When O at the Σ3 (111)[1-10] symmetric tilt grain boundary in bcc Mo (interstitial, 5.82 solute atoms per nm²) is calculated with LAK + Landauer transport (remark: the same calculation in r2SCAN missed its lab check on pure metals' clean boundaries), the specific resistance added to the clean boundary's is 0.225 fΩ m², the specific resistance is 1.03 fΩ m², the mean electron reflection probability is 54.4 % and the Landauer conductance per area is 0.5290 ×10¹⁵ S/m².

When H in the core of the Σ13 (431)[-111] STGB in FCC Cu (interstitial site, solute coverage 3.07 atoms/nm²) is calculated with LAK + Landauer transport (remark: the same calculation in r2SCAN missed its lab check on pure metals' clean boundaries; the solute changed the boundary's structure; may not be converged), the specific resistance added to the clean boundary's is 0.083 fΩ m², the specific resistance is 0.229 fΩ m², the mean electron reflection probability is 20.9 % and the Landauer conductance per area is 0.9128 ×10¹⁵ S/m².

We ran PBEsol + Landauer transport on Si solute at the (11-22)[1-100] STGB in hcp Ru (sitting substitutionally on Ru positions, solute excess counted as 1.06 solute atoms per nm²) (remark: the same calculation in r2SCAN missed its lab check on pure metals' clean boundaries; may not be converged) and found that its specific resistance added to the clean boundary's is 0.089 fΩ m², its specific resistance is 0.483 fΩ m², its mean electron reflection probability is 44.7 % and its Landauer conductance per area is 0.9251 ×10¹⁵ S/m².

When O at the asymmetric 52.2° grain boundary (3 -4 0)/(2 -11 10) (Σ75) in fcc Rh (lowest arrangement found, 5.54 solute atoms per nm²) is calculated with PBEsol + Landauer transport (remark: the same calculation in r2SCAN missed its lab check on pure metals' clean boundaries; the solute changed the boundary's structure), the specific resistance added to the clean boundary's is 0.107 fΩ m², the specific resistance is 0.530 fΩ m², the mean electron reflection probability (incident from the (3 -4 0) grain) is 55.3 %, the mean electron reflection probability (incident from the (2 -11 10) grain) is 54.8 % and the Landauer conductance per area is 1.039 ×10¹⁵ S/m².